Simulation summary

Formula & System & Functional & Remark & Result \\
\hline
the reaction Ru(chd)(CO)* → Ru(CO)* + chd* on Al/Ru-terminated RuAl(110) & chd: 1,3-cyclohexadiene & optB88-vdW//rev-vdW-DF2 & this method puts whole depositions too far uphill & surface reaction energy ΔE, each adsorbate in its own cell 0.63 eV \\
bare hexagonal La2O3(0001) & ordered monolayer of the sulfonic acid C8H18O3S (R-SO3H → RSO3* + H*, R = octyl, H* on a surface anion), 4.99 molecules per nm², 2 per cell & rev-vdW-DF2 & not checked against measurements; includes a rearrangement of the surface & energy change per molecule on reaction of the gas with the uncoated surface (negative if energy is released) -2.43 eV; monolayer formation energy per unit area from the uncoated surface and the gas (negative if favourable) -12.1 eV/nm² \\